Calculated properties

* Li6Cd3As4 (space group Pmm2): r2SCAN net magnetization 0.00 μ_B/atom